crystal & symmetry & theory & calculated band gap [eV] \\
\hline
CaTe2 & Pa-3 & HSE06 & 2.59 \\